Simulation summary

## Cl3LiPb in R3c
r2SCAN, of the electrons alone, at long wavelengths results
n_max − n_min: 0.037
optical index n: 1.951

## half-Heusler IrSbTi
r2SCAN, of the electrons alone, at long wavelengths results
n_max − n_min: 0.000
optical index n: 4.015

## KAsF6 in R-3
r2SCAN, of the electrons alone, at long wavelengths results
n_max − n_min: 0.012
optical index n: 1.418